Calculated properties

r2SCAN+rVV10 run on Na3ScBr6 in C2 finished: density ρ = 3.45 g/cm3, energy above the lowest-energy combination of other phases = 13 meV/atom, cohesive energy = 3.49 eV per atom
DFT-PBE run on Y2AlGe in Amm2 finished: net magnetization = 0.00 μB/atom
hybrid DFT (HSE06) run on PbSnF8 in Cmmm finished: computed band gap E_g = 4.22 eV
DFT (r2SCAN) run on CaY2O4 in Fd-3m finished: density ρ = 4.23 g/cm3, energy above the lowest-energy combination of other phases = 57 meV/atom, cohesive energy = 6.73 eV per atom